- CrRuP (Pnma): r2SCANh calculated minimum direct band gap 0.627 eV, max. atomic spin moment ms 3.481 μ_B, 50th-percentile optical transition energy 2.513 eV
- orthorhombic Sc3Ga2Al3N8 (Cmm2, No. 35): PBEsol V/N 12.1 Å^3/atom
- tetragonal ordered GaP0.5As0.5 (P4/mmm, No. 123): vdW-DF3-opt2 E_form -0.02 eV atom⁻¹
- Zn2GeO4 (R-3), -3% uniaxial strain along [0001]: r²SCAN lowest optical phonon frequency at Γ (imaginary shown as negative) 64.52 cm⁻¹
- Sc4SiSe3 (Cmmm): r²SCAN bulk modulus 83 GPa
- tetragonal Al5N4P (I-4m2, No. 119): vdW-DF2 V/N 12.6 Å^3/atom
- monoclinic CuAgPO3 (Pc, No. 7): r²SCAN conduction-band effective mass 1.86 mₑ
- Pb2SSe, sheet, -1.6% biaxial strain in its plane: HSEsol (remark: doubtful) ionisation energy 4.44 eV
- orthorhombic Cs3AuGe4 (Pmmn, No. 59): r²SCAN (remark: doubtful) mh* (harmonic average over directions) 0.470 mₑ
- tetragonal SrYFe2O5 (P4/mmm, No. 123): r²SCAN calculated band-gap energy 0.00 eV
- tetragonal Ba4AsTe2Br (I4/mmm, No. 139): HSE06 bulk modulus 28 GPa
- monoclinic Rb2AgTlF6 (C2/m, No. 12), under uniaxial strain of +2% in the [100] direction: PET-OMAD-S (machine-learned potential) V/N 18.0 Å^3/atom